Computed values

With GGA-PBEsol, we obtain for LaZnAl (P63mc) (on the lattice of LaZnIn) a mean NN distance of 2.909 Å and a mean bond length between the Al site and its 3 nearest neighbours of 2.781 Å.
Calculations on indium arsenide (P6̄m2) with r2SCAN meta-GGA (remark: doubtful: the k-mesh, or the interpolation on it, may be too coarse) yield a mean NN distance of 3.090 Å, a lattice parameter a of 3.090 Å and a cell parameter along the c axis of 5.457 Å.
With GGA-PBEsol, we obtain for Cu2NiSn (P4/nmm) (on the lattice of Ag2NiSn) a mean NN distance of 2.744 Å and a mean radius of the first coordination shell around the copper site of 2.900 Å.
With HSE06 hybrid DFT, we obtain for TiCaGe₂O₇ (C2) (+1% biaxial strain in the (001) plane, other dimensions held) a mean NN distance of 1.809 Å, a shortest bond length from O to its first coordination sphere of 1.726 Å and a maximum distance from O to its first-shell neighbors of 1.941 Å.
With r2SCAN meta-GGA, we obtain for CuNiO2 (Pmmm) (+1% uniaxial strain along [010], other dimensions held) a mean NN distance of 1.894 Å, a shortest bond length from Ni to its first coordination sphere of 1.865 Å and a maximum distance from Ni to its first-shell neighbors of 1.893 Å.
With rev-vdW-DF2, we obtain for Au2N2C2SO (Pm) (on the lattice of Ag2N2C2SO) a mean NN distance of 1.457 Å and a mean bond length between the Au site and its 2 nearest neighbours of 2.027 Å.
With r2SCAN meta-GGA, we obtain for AgKRbSb (P6̄m2) (on the lattice of RbKNaSb) a mean NN distance of 3.454 Å and a mean bond length between the Ag site and its 3 nearest neighbours of 3.274 Å.
Calculations on BaZnPb6 (P4/mmm) (on the lattice of BaZnIn6) with r2SCAN meta-GGA yield a mean NN distance of 2.985 Å and a mean bond length between the Pb site and its 5 nearest neighbours of 2.928 Å.
Calculations on sodium hydrogen selenide (P2₁/m) (+2.25% shear strain between [001] and [010]) with HSE06 hybrid DFT yield a mean NN distance of 1.885 Å, a shortest bond length from H to its first coordination sphere of 1.471 Å and a maximum distance from H to its first-shell neighbors of 1.471 Å.
With r2SCAN meta-GGA, we obtain for Tl₂Ba₃O₆ (I4/mmm) (on the lattice of Ba3In2O6) a mean NN distance of 2.269 Å and a mean bond length between the Tl site and its 5 nearest neighbours of 2.155 Å.
Calculations on Pd₇Zr₂ (C2/m) (on the lattice of Zr2Ni7) with GGA-PBEsol yield a mean NN distance of 2.414 Å and a mean radius of the first coordination shell around the palladium site of 2.549 Å.
Calculations on NiPt₂Ta₃ (P2₁/m) (on the lattice of Zr3Pt2Ni) with GGA-PBEsol yield a mean NN distance of 2.650 Å and a mean radius of the first coordination shell around the tantalum site of 2.974 Å.
With r2SCAN meta-GGA, we obtain for Lu₃CAs (Cmcm) (on the lattice of Sc3CAs) a mean NN distance of 2.403 Å and a mean bond length between the Lu site and its 2 nearest neighbours of 2.330 Å.
Calculations on Al₂CrMo₃C₂ (P3m1) (+4.5% shear strain between [1-100] and [11-20]) with r2SCAN meta-GGA yield a mean NN distance of 2.215 Å, a shortest bond length from C to its first coordination sphere of 1.956 Å and a maximum distance from C to its first-shell neighbors of 2.139 Å.
With r2SCAN meta-GGA, we obtain for A15 PdV₃ (+1.5% uniaxial strain along [111], other dimensions held) a mean NN distance of 2.471 Å, a shortest bond length from V to its first coordination sphere of 2.402 Å and a maximum distance from V to its first-shell neighbors of 2.970 Å.
With r2SCAN meta-GGA, we obtain for Mn4SSe3 (Amm2) (on the lattice of Zn4SSe3) a mean NN distance of 2.397 Å and a mean bond length between the Mn site and its 4 nearest neighbours of 2.426 Å.
With HSE06 hybrid DFT, we obtain for K2NiF4-type ZrBa₂O₄ (+1.5% shear strain between [001] and [100]) a mean NN distance of 2.249 Å and a maximum distance from Ba to its first-shell neighbors of 2.976 Å.
Calculations on Li2MgBr4 (Cmmm) (+1.6% uniaxial strain along [010], other dimensions held) with HSE06 hybrid DFT yield a mean NN distance of 2.695 Å, a shortest bond length from Br to its first coordination sphere of 2.671 Å and a maximum distance from Br to its first-shell neighbors of 2.807 Å.
With HSE06 hybrid DFT, we obtain for Pb2AlNbO6 (Fm-3m) (on the lattice of Ba2AlNbO6) a mean NN distance of 2.141 Å and a mean bond length between the Pb site and its 12 nearest neighbours of 2.810 Å.
Calculations on OsKCsO₄ (I4̄) (on the lattice of CsRbOsO4) with GGA-PBEsol yield a mean NN distance of 2.103 Å and a mean bond length between the K site and its 4 nearest neighbours of 2.676 Å.
Calculations on Ir₄Cr (I4/m) (on the lattice of CrCo4) with GGA-PBEsol yield a mean NN distance of 2.410 Å and a mean bond length between the Ir site and its 12 nearest neighbours of 2.442 Å.
Calculations on YRuPO (P4/nmm) (+1% biaxial strain in the (001) plane, other dimensions held) with r2SCAN meta-GGA yield a mean NN distance of 2.288 Å, a shortest bond length from Ru to its first coordination sphere of 2.316 Å and a maximum distance from Ru to its first-shell neighbors of 2.316 Å.
With r2SCAN meta-GGA, we obtain for K2NiF4-type NiLa₂O₄ (+2% biaxial strain in the (001) plane, other dimensions held) a mean NN distance of 2.148 Å, a shortest bond length from O to its first coordination sphere of 1.981 Å and a maximum distance from O to its first-shell neighbors of 2.319 Å.
With r2SCAN+rVV10, we obtain for NbHf₄S₈Te₂ (P3m1) (+2% uniaxial strain along [11-20], other dimensions held) a mean NN distance of 2.572 Å, a shortest bond length from Te to its first coordination sphere of 2.821 Å and a maximum distance from Te to its first-shell neighbors of 2.874 Å.
Calculations on ordered Hg₀.₄Zn₀.₆S (R3m) (-3% uniaxial strain along [1-100], other dimensions held) with HSE06 hybrid DFT yield a mean NN distance of 2.366 Å, a shortest bond length from S to its first coordination sphere of 2.316 Å and a maximum distance from S to its first-shell neighbors of 2.519 Å.
Calculations on Na2Mn3Cl8 (R-3m) (spins 120° order) with GGA-PBEsol yield a mean NN distance of 2.551 Å.
With r2SCAN meta-GGA, we obtain for Cu₂Ga₂Sr₃O₅Se₂ (I4/mmm) (+1% uniaxial strain along [100], other dimensions held) a mean NN distance of 2.242 Å, a shortest bond length from Se to its first coordination sphere of 2.494 Å and a maximum distance from Se to its first-shell neighbors of 2.501 Å.
Calculations on SnZn₃Cu₁₂ (P4/mmm) (on the lattice of Ag12Zn3Sn) with GGA-PBEsol yield a mean NN distance of 2.635 Å and a mean bond length between the Cu site and its 12 nearest neighbours of 2.863 Å.
Calculations on PbRe₃ (P4mm) (on the lattice of Mn3Pb) with r2SCAN meta-GGA yield a mean NN distance of 2.588 Å and a mean bond length between the Re site and its 12 nearest neighbours of 2.968 Å.
With r2SCAN meta-GGA, we obtain for Ga₈PtCo (Cmmm) (on the lattice of CoPtSn8) a mean NN distance of 2.576 Å and a mean bond length between the Ga site and its 2 nearest neighbours of 2.643 Å.
With r2SCAN meta-GGA, we obtain for Cr₇Ge (Pm3̄) (+2% biaxial strain in the (111) plane, other dimensions held) (remark: doubtful) a mean NN distance of 2.323 Å and a shortest bond length from Cr to its first coordination sphere of 2.246 Å.
With GGA-PBEsol, we obtain for B2 iron monoaluminide (+2% uniaxial strain along [110], other dimensions held) a mean NN distance of 2.464 Å, a shortest bond length from Al to its first coordination sphere of 2.464 Å and a maximum distance from Al to its first-shell neighbors of 2.497 Å.